DFT results

* CaPbF4 (P21/m), O substituting for F (site 1 of 4), 12.5% O: PBEsol+D3 cell spin magnetic moment 0.999 μB, largest on-site spin moment 0.507 μB
* In5Al2N7 (C2, #5), neutral vacant indium site (Va_In) (site 1 of 3), 28-atom cell: DFT-PBEsol cell spin magnetic moment 3 μB, largest on-site spin moment 0.464 μB
* orthorhombic SiS2 (Ibam, #72), arsenic replacing sulfur (As_S), 1 in 24: PBE+D3(BJ) cell spin magnetic moment 1 μB, largest on-site spin moment 0.339 μB
* ordered Sc0.5In0.5N (R-3m, #166), germanium replacing nitrogen (Ge_N), 1 in 14: SCAN (remark: doubtful) cell spin magnetic moment 0.997 μB
* Cr2S3 (R-3, #148), neutral boron in an interstitial position (B_i), 30-atom cell: SCAN (remark: doubtful) cell spin magnetic moment 0.999 μB
* Si7Ge (Cm), In substituting for Ge, 1 in 4: DFT-r2SCAN (remark: doubtful) cell spin magnetic moment 0.091 μB, largest on-site spin moment 0.011 μB
* MnSe (R-3m, #166), gallium replacing manganese (Ga_Mn), 1 in 14: WC cell spin magnetic moment 4 μB, largest on-site spin moment 4.182 μB
* In2Al4NP5 (P1, #1), neutral phosphorus on the aluminum site (P_Al) (site 3 of 4), 24-atom cell: WC cell spin magnetic moment 0.004 μB, largest on-site spin moment 0.000 μB
* rhombohedral SbI3 (R-3, #148), silicon replacing antimony (Si_Sb), under -0.5% of biaxial strain in the (0001) plane, 1 in 8: DFT (LDA) (remark: doubtful: the moment doesn't fit the electron count, so bands are partly filled on this k-mesh) cell spin magnetic moment 0.874 μB, largest on-site spin moment 0.159 μB
* SbSBr (Pnma), neutral Br vacancy, 24-atom cell: DFT (LDA) (remark: doubtful) cell spin magnetic moment 0.284 μB, largest on-site spin moment 0.061 μB
* ordered Cd0.5Zn0.5O (P3m1, #156), nitrogen replacing oxygen (N_O) (site 2 of 8), 12.5% N: DFT-r2SCAN (remark: doubtful: the moment doesn't fit the electron count, so bands are partly filled on this k-mesh) cell spin magnetic moment 0.751 μB, largest on-site spin moment 0.416 μB
* GaAlP2 (P-4m2), neutral P vacancy, 32-atom cell: DFT-PBEsol (remark: doubtful) cell spin magnetic moment 0.349 μB, largest on-site spin moment 0.035 μB
* willemite-II Si3N4 (I-43d), Al substituting for Si, 1 in 12: PBE+D3(BJ) cell spin magnetic moment 1 μB, largest on-site spin moment 0.102 μB
* ordered W0.25Mo0.75Te2 (P-6m2, #187), neutral vacant tellurium site (Va_Te) (site 2 of 4), 36-atom cell: DFT-r2SCAN cell spin magnetic moment 2 μB, largest on-site spin moment 0.531 μB
* HgBrI (P-4m2, #115), tellurium replacing bromine (Te_Br), 25% Te: PBE+D3(BJ) cell spin magnetic moment 0.999 μB, largest on-site spin moment 0.349 μB
* ordered YTa0.5Nb0.5O4 (C2, #5), neutral hydrogen in an interstitial position (H_i), 24-atom cell: DFT-PBEsol cell spin magnetic moment 1 μB, largest on-site spin moment 0.589 μB
* K3ClI2 (C2/m), neutral I vacancy, under +2.4% of biaxial strain in the (11-20) plane (on the ordered crystal's own axes), 24-atom cell: DFT-r2SCAN cell spin magnetic moment 1 μB, largest on-site spin moment 0.018 μB
* ordered Ge0.3Si0.7 (Cm, #8), magnesium replacing silicon (Mg_Si) (site 2 of 7), 1 in 21: DFT-PBEsol (remark: doubtful: the moment doesn't fit the electron count, so bands are partly filled on this k-mesh) cell spin magnetic moment 0.871 μB, largest on-site spin moment 0.068 μB
* ordered W0.5Mo0.5Se2 (P-6m2, #187), tantalum replacing tungsten (Ta_W), 1 in 4: r2SCAN+D3(BJ) (remark: doubtful: the moment doesn't fit the electron count, so bands are partly filled on this k-mesh) cell spin magnetic moment 0.625 μB, largest on-site spin moment 0.106 μB
* ordered In0.75Ga0.25N (P3m1, #156), neutral vacant nitrogen site (Va_N) (site 3 of 4), 32-atom cell: DFT-PBEsol (remark: doubtful) cell spin magnetic moment 0.117 μB, largest on-site spin moment 0.013 μB
* GaAl2N3 (Cmc21), neutral N vacancy (site 2 of 3), 48-atom cell: DFT-PBEsol cell spin magnetic moment 1 μB, largest on-site spin moment 0.061 μB
* D03 Fe3Al, zinc replacing aluminum (Zn_Al), 1 in 8: DFT-PBEsol cell spin magnetic moment 46.89 μB, largest on-site spin moment 2.296 μB
* ordered W0.5Mo0.5O3 (P4cc, #103), neutral vacant tungsten site (Va_W), 32-atom cell: PBE+rVV10L cell spin magnetic moment 5.998 μB, largest on-site spin moment 1.264 μB
* GeSiO4 (Pmmm), neutral Ge vacancy (site 1 of 2), 36-atom cell: DFT (LDA) (remark: doubtful: the moment doesn't fit the electron count, so bands are partly filled on this k-mesh) cell spin magnetic moment 3.167 μB, largest on-site spin moment 0.426 μB
* ordered Mg0.2Zn0.8O (C2/m, #12), nickel replacing zinc (Ni_Zn) (site 1 of 2), 1 in 12: DFT (LDA) cell spin magnetic moment 2 μB, largest on-site spin moment 1.481 μB
* Al3BN4 (Cmc2_1, #36), neutral aluminum self-interstitial (Al_i), 32-atom cell: DFT-r2SCAN cell spin magnetic moment 1 μB, largest on-site spin moment 0.158 μB
* GeSi2N4 (P21/m), C substituting for N (site 3 of 4), 1 in 16: DFT-PBEsol cell spin magnetic moment 1 μB, largest on-site spin moment 0.229 μB
* anatase HfO2, neutral vacant hafnium site (Va_Hf), 30-atom cell: DFT-PBE cell spin magnetic moment 4 μB, largest on-site spin moment 0.528 μB
* rock salt PbTe (Fm-3m, #225), indium replacing lead (In_Pb), 1 in 16: HSEsol cell spin magnetic moment 1 μB, largest on-site spin moment 0.209 μB
* monoclinic WO3 (P2_1/c, #14), neutral vacant oxygen site (Va_O) (site 2 of 6), 32-atom cell: DFT-r2SCAN (remark: doubtful) cell spin magnetic moment 0.312 μB, largest on-site spin moment 0.038 μB
* ordered Ge0.75Si0.25O2 (C2/m, #12), neutral vacant silicon site (Va_Si), 48-atom cell: r2SCAN+rVV10 cell spin magnetic moment 4 μB, largest on-site spin moment 0.642 μB
* PbCdI4 (R-3m), neutral I vacancy (next to 3 Cd), 24-atom cell: DFT (LDA) (remark: doubtful) cell spin magnetic moment 0.410 μB, largest on-site spin moment 0.029 μB